Compound & Functional & Remark & Result \\
\hline
P6$_3$/mmc Mo$_2$GaC(10-10)/P4$_2$/mnm magnesium fluoride (110) junction & r²SCAN+rVV10 & - & shortest distance across the interface 2.31 Å; interface dipole 0.496 eV \\
In3Ni on amorphous SiO2 & r²SCAN with HSE06 band edges & a learned potential made the glass; doubtful & Schottky barrier to the valence band 5.13 eV \\
P4$_2$/mnm zinc fluoride (100) on a P-4m2 CdZnTe$_2$(112) [zincblende (110)] substrate & r²SCAN+rVV10 with HSE06 band edges & - & valence band offset (ZnF$_2$ relative to CdZnTe$_2$) -4.14 eV; conduction band offset (ZnF$_2$ relative to CdZnTe$_2$) 0.480 eV \\
2D heterostructure platinum ditelluride/platinum diselenide & HSE06 with r²SCAN's spin-orbit shift & - & theoretical band gap of PtSe$_2$ 1.74 eV; theoretical band gap of PtTe$_2$ 0.646 eV \\
P6$_3$/mmc AuSn(10-10) on an I4/mmm Sr$_3$Ti$_2$O$_7$(001) substrate & r²SCAN+rVV10 with HSE06 band edges & this method failed a lab check: a barrier's change between two metals on one substrate & Schottky barrier to the conduction band 0.338 eV; Schottky barrier to the valence band 3.11 eV \\
P2$_1$/c arsenic triselenide (010) on a P2$_1$/c hafnium oxide (10-1) substrate, lattice match 2 & r²SCAN+rVV10 with HSE06 band edges & - & valence band offset (As$_2$Se$_3$ relative to HfO$_2$) 1.66 eV; conduction band offset (As$_2$Se$_3$ relative to HfO$_2$) -2.04 eV \\
I4/mcm Ta$_2$Ni(110)/P6$_3$/mmc sodium phosphide (0001) junction, lattice match 2 & r²SCAN+rVV10 & - & shortest distance across the interface 2.64 Å; interface dipole 2.63 eV \\
Pm-3m PrCd(100) on I4/mmm K2MgH4(001), fit 2 & r²SCAN+rVV10 with HSE06 band edges & this method failed a lab check: a barrier's change between two metals on one substrate; 4f levels left out & Schottky barrier to the conduction band 1.09 eV; Schottky barrier to the valence band 3.51 eV \\
I4$_1$/a calcium molybdate (112)/R-3m yttrium oxyfluoride (0001) junction & r²SCAN+rVV10 & - & interface separation energy 0.809 J/m2; shortest distance across the interface 2.13 Å; interface dipole 0.470 eV \\
CdS$_{1-x}$Te$_x$ (x = 0.25)–In$_x$Al$_{1-x}$As (x = 0.5) heterointerface, strained to InP (110) & HSE06+SOC & this method failed a lab check: barrier for electrons & conduction band offset (In$_{0.5}$Al$_{0.5}$As relative to CdS$_{0.75}$Te$_{0.25}$) 0.474 eV \\
Ia-3 AgSbF6(100) on Fm-3m NaF(100) & r²SCAN+rVV10 & - & interface separation energy 0.411 J/m2; shortest distance across the interface 2.30 Å; interface dipole 0.442 eV \\
P4/mmm Sr$_2$Nb$_5$O$_9$(001)/Pnma strontium hafnate (010) junction & r²SCAN+rVV10 & - & shortest distance across the interface 2.07 Å; interface dipole -0.313 eV \\